Calculated properties

dibarium nitride in Fd-3m, #227
functional: r2SCAN+rVV10
total magnetic moment per atom: 0.00 μB/atom

Ni2PtAl2Ge in P4/mmm, #123
functional: r2SCAN
V/N: 12.9 Å³/atom

molybdenum(III) oxide in R-3c, #167
functional: r2SCAN+U
enthalpy of formation: -1.93 eV atom⁻¹

Rh3In5GaTe in Fmm2, #42
functional: r2SCAN
enthalpy of formation: -0.42 eV atom⁻¹

RbMgSb in P4/nmm
functional: HSE06
theoretical lowest direct bandgap: 1.69 eV
bandgap calculated with spin–orbit coupling (SOC): 1.42 eV

magnesium gallium selenide in P2/m, #10
functional: r2SCAN+rVV10
enthalpy of formation: -0.87 eV atom⁻¹

CaGdGaHfO6 in Pc, #7
functional: r2SCAN
remark: the magnetic order is undecided
total magnetic moment per atom: 0.70 μB/atom

ScTi3C3N in P4/nmm
functional: r2SCAN
bulk elastic modulus: 247 GPa

CsTiON in Pbca, #61
functional: r2SCAN
enthalpy of formation: -1.99 eV atom⁻¹

Sc4Zr14C16SeCl3 in P-3m1, #164
functional: a learned potential, on a structure that the potential relaxed and DFT didn't
mean atomic volume of the structure optimised with a machine-learned potential and not with DFT: 14.33 Å³/atom
MLFF formation energy E_form of the MLFF-optimised structure without DFT re-optimisation: -1.157 eV atom⁻¹
ΔE_MLIP vs. competing phases (MLIP-relaxed, not DFT-relaxed): 65 meV atom⁻¹

LiLa2SbO6 in P21/c, #14
functional: HSE06
theoretical lowest direct bandgap: 6.34 eV
ρ_calc: 6.47 g/cm3
formation energy ΔE_cp relative to the most competing phases: -4 meV atom⁻¹

AgAlP2S6 in P21, #4
functional: r2SCAN+rVV10
sliding barrier ΔE_slide: 1.66 meV/Å^2

(0001)-oriented YAlGeTe surface in P-3m1, #164
functional: r2SCAN
WF: 5.66 eV

Ag24GaSi7O32 in R3, #146
functional: r2SCAN
enthalpy of formation: -1.13 eV atom⁻¹

Bi2P3N7 in P-421m, #113
functional: HSE06
theoretical bandgap energy: 2.98 eV

Ba2MgSe3 in Pnma, #62
functional: r2SCAN+rVV10
total magnetic moment per atom: 0.00 μB/atom

Ba2AgRuO6 in C2/m, #12
functional: r2SCAN
theoretical bandgap energy: 0.20 eV

Ru3Rh in C2/m
functional: r2SCAN
ρ_calc: 12.45 g/cm3
formation energy ΔE_cp relative to the most competing phases: -1 meV atom⁻¹
atomization energy per atom: 6.08 eV atom⁻¹
density of states at the Fermi level: 0.80 per eV per atom

BaVF7 in Pa-3, #205
functional: HSE06
theoretical lowest direct bandgap: 4.55 eV

(100)-oriented Sr2HoOsO6 surface in I4/m, #87
functional: r2SCAN
surface energy σ: 1.39 J/m^2

(C3AsN3BrF7)(C3AsN3F8)3 in P1, #1
functional: r2SCAN, without spin-orbit coupling, over all directions
m_e*: 42.45 m0

Be2BPN4 in C2221
functional: DD-r2SCANH
DD-r²SCANH direct–fundamental gap difference E_g,dir − E_g: 0.31 eV

Cu2HfO4 in I41/a
functional: r2SCAN+U
enthalpy of formation: -2.10 eV atom⁻¹

Sc3TiC2 in Pmma, #51
functional: r2SCAN
ρ_calc: 3.47 g/cm3
formation energy ΔE_cp relative to the most competing phases: 50 meV atom⁻¹
atomization energy per atom: 5.92 eV atom⁻¹
density of states at the Fermi level: 0.49 per eV per atom